Calculations on KCrSnSe4 (Pm) with r2SCAN+rVV10 yield an absolute value of the nuclear quadrupole coupling constant of chromium of 2.10 MHz, a max. NQR freq. (Cr) of 1.14 MHz, a principal component of the electric field gradient at the tin site of -1.16 ×10²¹ V/m² and a Sn quadrupolar asymmetry parameter η<sub>Q</sub> of 0.05.

With r²SCAN, we obtain for SrMo<sub>2</sub>Si<sub>2</sub>C (P4/mmm) an absolute value of the nuclear quadrupole coupling constant of molybdenum of 9.22 MHz, a max. NQR freq. (Mo) of 2.67 MHz, a principal component of the electric field gradient at the silicon site of 1.34 ×10²¹ V/m², a Si quadrupolar asymmetry parameter η<sub>Q</sub> of 0.00, a principal component of the electric field gradient at the carbon site of 2.81 ×10²¹ V/m² and a C quadrupolar asymmetry parameter η<sub>Q</sub> of 0.00.

Calculations on KLiMnBr<sub>4</sub> (P2<sub>1</sub>/m) with r2SCAN+U+rVV10 yield an absolute value of the nuclear quadrupole coupling constant of lithium of 0.054 MHz, a max. NQR freq. (Li) of 0.027 MHz, a principal component of the electric field gradient at the manganese site of -3.99 ×10²¹ V/m², a Mn quadrupolar asymmetry parameter η<sub>Q</sub> of 0.36, an absolute value of the nuclear quadrupole coupling constant of manganese of 31.8 MHz and a max. NQR freq. (Mn) of 9.31 MHz.

With r²SCAN, we obtain for Li<sub>2</sub>BaMg<sub>2</sub>Si<sub>2</sub> (R-3m) an absolute value of the nuclear quadrupole coupling constant of barium of 36.7 MHz, a max. NQR freq. (Ba) of 18.4 MHz, a principal component of the electric field gradient at the magnesium site of -0.41 ×10²¹ V/m², a Mg quadrupolar asymmetry parameter η<sub>Q</sub> of 0.00, an absolute value of the nuclear quadrupole coupling constant of magnesium of 1.96 MHz and a max. NQR freq. (Mg) of 0.589 MHz.

With r²SCAN, we obtain for SrNi<sub>2</sub>Al<sub>5</sub> (Immm) an absolute value of the nuclear quadrupole coupling constant of nickel of 4.64 MHz and a max. NQR freq. (Ni) of 2.46 MHz.

With r²SCAN, we obtain for HgTiO3 (R-3c) an absolute value of the nuclear quadrupole coupling constant of oxygen of 2.23 MHz and a max. NQR freq. (O) of 0.607 MHz.

Calculations on Ta<sub>2</sub>Rh<sub>9</sub>Cu (P4/mmm) with r²SCAN yield an absolute value of the nuclear quadrupole coupling constant of copper of 3.39 MHz and a max. NQR freq. (Cu) of 1.69 MHz.

With r²SCAN, we obtain for LaCoH<sub>6</sub> (R-3m) an absolute value of the nuclear quadrupole coupling constant of cobalt of 22.4 MHz, a max. NQR freq. (Co) of 4.81 MHz, a principal component of the electric field gradient at the hydrogen site of 1.07 ×10²¹ V/m², a H quadrupolar asymmetry parameter η<sub>Q</sub> of 0.35, an absolute value of the nuclear quadrupole coupling constant of hydrogen of 0.074 MHz and a max. NQR freq. (H) of 0.062 MHz.

With r2SCAN+rVV10, we obtain for ordered AlSb<sub>0.75</sub>As<sub>0.25</sub> (P-43m) an absolute value of the nuclear quadrupole coupling constant of antimony of 44.1 MHz, a max. NQR freq. (Sb) of 13.2 MHz and a principal component of the electric field gradient at the arsenic site of 0.00 ×10²¹ V/m².

With r²SCAN, we obtain for Tl2Pt3SnS6 (P-3m1) an absolute value of the nuclear quadrupole coupling constant of sulfur of 12.6 MHz and a max. NQR freq. (S) of 6.50 MHz.

With r2SCAN+rVV10, we obtain for Cs2KAu3As2 (R-3m) an absolute value of the nuclear quadrupole coupling constant of potassium of 2.09 MHz, a max. NQR freq. (K) of 1.04 MHz, a principal component of the electric field gradient at the arsenic site of -1.70 ×10²¹ V/m², an As quadrupolar asymmetry parameter η<sub>Q</sub> of 0.00, an absolute value of the nuclear quadrupole coupling constant of arsenic of 12.8 MHz and a max. NQR freq. (As) of 6.38 MHz.

Calculations on C<sub>8</sub>H<sub>4</sub>ClNO<sub>2</sub> (Pna2<sub>1</sub>) with r2SCAN+rVV10 yield an absolute value of the nuclear quadrupole coupling constant of chlorine of 69.4 MHz and a max. NQR freq. (Cl) of 34.8 MHz.